{"formula": "wurtzite AlN", "sg": "P63mc, No. 186", "case": "Ni substituting for Al, 1×10²⁰ defects per cm³ in the -2 charge state, 1 unpaired spin each, without phonon-carrier scattering, isotropic average", "xc": "r2SCAN + T-matrix and Boltzmann transport", "remark": "this method missed its lab check on dopants that give free carriers; the defect's scattering is probably a little low; leaves out scattering by the defect's spin or reorientation", "200 K lattice thermal conductivity [W/mK]": 189, "400 K lattice thermal conductivity [W/mK]": 104, "600 K lattice thermal conductivity [W/mK]": 75.3}